We ran MACE-MPA-0 (machine-learned potential) on ScPd2AgGa2 (P-3m1) and found that its cell volume per atom is 16.6 Å3/atom.